Formula; Space group; Functional; Volume [Å³ per atom]
Bi2SO5; P2/c, no. 13; r2SCAN+rVV10; 13.8